Calculated properties

Within LDA, CsPdO₆Cl (P312) is found to have a computed E_gap of 1.7 eV.